Computed values

| Crystal | Symmetry | Theory | Result | experiment |
|---|---|---|---|---|
| ZnAl₄Se₃ | Pmn2₁ | HSE06 | theoretical minimum direct band gap 1.13 eV; theoretical band-gap energy (incl. SOC) 0.94 eV | - |
| arsenic anhydride | P2₁/c | r²SCAN | ρ_calc 4.78 g/cm³; energy relative to competing phases 60 meV atom⁻¹; cohesive energy (E_coh) 4.00 eV per atom | As2O5 (P212121): cohesive energy 4.0329 eV per atom (0 K); As2O5 (phase not stated): density 4.32 g/cm³ (described as amorphous powder) |